Simulation summary

α-cristobalite SiO2(101) slab with single (Q3) silanols at a coverage of 4.9 nm⁻², O atom (in AlCl3HHfO2; bonded to Al and Hf) of the adsorbed product of the step Al-O-H* + HfCl4 → Al-O-HfCl3* + HCl (earlier: AlMe3 monomer binds at O-H and loses Me as CH4, then H2O replaces the grafted group's Me with OH, releasing CH4 (twice)), coverage 0.61 per nm² by r2SCAN on r2SCAN+rVV10 geometries (remark: the product may have lower forms) → ground-state QTAIM charge of O -1.34 e, Bader charge on core-ionised O, counting the hole's positive charge -0.77 e, increase in the adsorbate's Bader electron population with the core hole (an overestimate of the charge transfer) 0.12
baddeleyite-type HfO2, sulfur–hydrogen defect pair (S_{O}–H_{i}), charge +1, on the O site with 3 Hf at 2.04 to 2.14 Å, atom: O with 1 H at 0.98 Å, 3 Hf at 2.22 to 2.27 Å, 2 O at 2.53 to 2.66 Å and 1 S at 2.67 Å, 1.0 Å from the defect by r²SCAN → O Bader charge q (ground state) -1.34 e, Bader charge difference Δq of O (defective minus pristine crystal) -0.05 e
a-InGaZnO4 (6.9 OH/nm²), O atom (in CH4GaO; bonded to H and Ga, and to Ga of the surface) of the adsorbed product of the step O-GaMe2* + H2O → O-GaMe(OH)* + CH4 (earlier: GaMe3 binds at O-H and loses Me as CH4), coverage 0.86 per nm² by r2SCAN on r2SCAN+rVV10 geometries (remark: one small patch, and a learned potential made the glass; the surface is metastable, as it has a lower form; the product may have lower forms) → ground-state QTAIM charge of O -1.27 e, Bader charge on core-ionised O, counting the hole's positive charge -0.82 e, increase in the adsorbate's Bader electron population with the core hole (an overestimate of the charge transfer) 0.25
alpha-Al2O3, carbon–vacancy defect pair (C_{O}–V_{O}), charge +2 by r²SCAN → Bader effective charge of an individual O atom at a distance of 2.6 Å from the defect center -1.68 e, Bader effective charge of an individual Al atom at a distance of 2.9 Å from the defect center 2.49 e, Bader effective charge of an individual O atom at a distance of 3.0 Å from the defect center -1.68 e, Bader effective charge of an individual O atom at a distance of 3.2 Å from the defect center -1.67 e, average net Bader charge of 2 oxygen atoms at a distance of 3.5 Å from the defect centre -1.68 e, Bader effective charge of an individual Al atom at a distance of 3.6 Å from the defect center 2.49 e
monoclinic ZrO2 in P21/c, Ge on Zr's site next to N on O's site, charge -1, on the O site with 4 Zr at 2.15 to 2.27 Å by r²SCAN → Bader effective charge of an individual O atom at a distance of 2.9 Å from the defect center -1.33 e, Bader effective charge of an individual Zr atom at a distance of 3.1 Å from the defect center 2.64 e, Bader effective charge of an individual O atom at a distance of 3.1 Å from the defect center -1.30 e, Bader effective charge of an individual O atom at a distance of 3.3 Å from the defect center -1.31 e, O QTAIM charge (single atom, 3.5 Å from the defect centre, lower-valued of 2 site types there) -1.37 e, O QTAIM charge (single atom, 3.5 Å from the defect centre, higher-valued of 2 site types there) -1.31 e